{"formula": "β-cuprous aluminum chloride", "case": "absolute temperature 300 K", "xc": "r2SCAN+rVV10", "lattice thermal conductivity (kL) [W/mK]": 0.53, "monoisotopic lattice thermal conductivity [W/mK]": 0.53, "phonon thermal conductivity for a grain size of 100 nm [W/mK]": 0.46, "lattice thermal diffusivity [mm²/s]": 0.33, "isochoric volumetric heat capacity [MJ/(m³ K)]": 1.59, "heat-capacity-weighted anharmonic phonon linewidth as a percentage of frequency": 7.2}
{"formula": "CuGa₂AsS₂", "sg": "I4̄m2, No. 119", "case": "absolute temperature 300 K", "xc": "DFT-r2SCAN", "lattice thermal conductivity (κl) along [100] [W/mK]": 11, "LTC along the b-axis [W/mK]": 11, "κL along c [W/mK]": 7.5}
{"formula": "MgAuO₂", "sg": "Cmmm, No. 65", "case": "absolute temperature 300 K", "xc": "DFT-r2SCAN", "lattice thermal conductivity (κl) along [100] [W/mK]": 13, "LTC along the b-axis [W/mK]": 14, "κL along c [W/mK]": 19}
{"formula": "kagome Fe₃Sn₂", "case": "absolute temperature 600 K", "xc": "DFT-r2SCAN", "remark": "metallic, and in good metals electrons carry most of the heat; by PBEsol, their part is 14 W/(m K) at 300 K; the lattice part leaves out scattering by electrons, so may be too high", "lattice thermal conductivity (κl) along [100] [W/mK]": 1.1, "LTC along the b-axis [W/mK]": 1.1, "κL along c [W/mK]": 0.70}